Calculated properties

rubidium tetrathioarsenate (space group I-43m, No. 217) by derived from AFQMC on cohesion (with the RPA's size correction) → correlation contribution to the cohesive energy 1.39 eV per atom
calcite-type aluminum orthoborate by derived from AFQMC on cohesion (with the RPA's size correction) → correlation contribution to the cohesive energy 1.86 eV per atom
Rb2TeS4 (space group C2, No. 5) by derived from AFQMC on cohesion (with the RPA's size correction) → correlation contribution to the cohesive energy 1.50 eV per atom
gamma-lithium aluminate by derived from AFQMC on cohesion (with the RPA's size correction) → correlation contribution to the cohesive energy 1.60 eV per atom
BaMg2(PO4)2 (space group P-3, No. 147) by derived from AFQMC on cohesion (with the RPA's size correction) → correlation contribution to the cohesive energy 1.82 eV per atom
SrAgTeF (space group P4/nmm, No. 129) by derived from AFQMC on cohesion (with the RPA's size correction) → correlation contribution to the cohesive energy 1.38 eV per atom
CaIrO3-type alumina by derived from AFQMC on cohesion (with the RPA's size correction) → correlation contribution to the cohesive energy 1.96 eV per atom
Si2(CN2)N2 (space group Aea2, No. 41) by derived from AFQMC on cohesion (with the RPA's size correction) → correlation contribution to the cohesive energy 2.22 eV per atom
ordered In0.5Ga0.5As0.5P0.5 (space group R3m, No. 160) by derived from AFQMC on cohesion (with the RPA's size correction) → correlation contribution to the cohesive energy 1.64 eV per atom
sodium thioarsenate (space group I-43m, No. 217) by derived from AFQMC on cohesion (with the RPA's size correction) → correlation contribution to the cohesive energy 1.41 eV per atom